DFT results

Calculations on GaEt3 adsorbed on fluorinated monoclinic HfO2(001), with 7.6 bridging F per nm² (coverage 0.95 per nm², intact) with r2SCAN+rVV10 (remark: one of several forms of this termination; the surface is metastable, as it has a lower form) yield a shortest adsorbate–surface C–Hf distance of 2.73 Å, a shortest adsorbate–surface H–Hf distance of 2.33 Å, a shortest adsorbate–surface Ga–O distance of 2.05 Å, a largest change in Ga-C bond length on adsorption of 0.096 Å and a largest change in C-H bond length on adsorption of 0.015 Å.
Calculations on CH2OH on the Hf/N-terminated (100) surface of HfN with rev-vdW-DF2 (remark: the program warned about an electronic state) yield a shortest C-Hf distance (adsorbate C, surface Hf) of 2.38 Å, a shortest O-Hf distance (adsorbate O, surface Hf) of 2.28 Å, a maximum C-H bond length within the adsorbate of 1.11 Å, an intra-adsorbate C–O bond length of 1.51 Å and an intra-adsorbate O–H bond length of 0.97 Å.
Calculations on the CH2CH2CH2CHCH ring adsorbed on the silicon-terminated (210) face of HfSi (axes ordered b < c < a) with rev-vdW-DF2 yield a shortest C-Hf distance (adsorbate C, surface Hf) of 2.73 Å and a longest C-C bond length in the adsorbate of 1.54 Å.